* a-Si3N4 surface bearing 4.3 NH2 groups and 4.3 NH groups per nm², tricarbonyl(trimethylenemethane)ruthenium adsorbed on a full inhibitor layer of HCOOH (bound by HCOOH + NH2* → CHO2* + NH3; 4.3 per nm²), less one molecule per cell,, surface cell area 1.16 nm²: r2SCAN+rVV10 (remark: one patch of a glass that a learned potential made; the slab has a lower form) closest O···H contact, O of the molecule to H of the surface 2.30 Å, height of the precursor Ru atom above the topmost heavy atom of the undisturbed layer 1.3 Å, net Bader charge of the adsorbed molecule 0.00 e
* amorphous SiO2 dried to 1.4 free OH per nm², with strained Si atoms exposed, tricarbonyl(trimethylenemethane)ruthenium adsorbed, surface cell area 1.45 nm²: r2SCAN+rVV10 (remark: one patch of a glass that a learned potential made; the slab has a lower form) closest O···H contact, O of the molecule to H of the surface 2.33 Å, net Bader charge of the adsorbed molecule -0.01 e
* amorphous Al2O3 with 7.2×10¹⁴ OH/cm², MoO2Cl2 adsorbed on a full inhibitor layer of isopropanol (bound by iPrOH + OH* → C3H7O* + H2O; 3.6 per nm²), less one molecule per cell,, surface cell area 1.11 nm²: r2SCAN+rVV10 (remark: one patch of a glass that a learned potential made; the slab has a lower form) closest O···H contact, O of the molecule to H of the surface 1.80 Å, minimum Mo(molecule)–O(inhibitor) distance 2.13 Å, height of the precursor Mo atom above the topmost heavy atom of the undisturbed layer -0.3 Å, net Bader charge of the adsorbed molecule -0.18 e
* amorphous TiO2 with 4.1 OH per nm², tricarbonyl(1,3-cyclohexadiene)ruthenium adsorbed, 1.46 nm² cell: r2SCAN+rVV10 (remark: one patch of a glass that a learned potential made) closest O···H contact, O of the molecule to H of the surface 2.06 Å, net Bader charge of the adsorbed molecule 0.01 e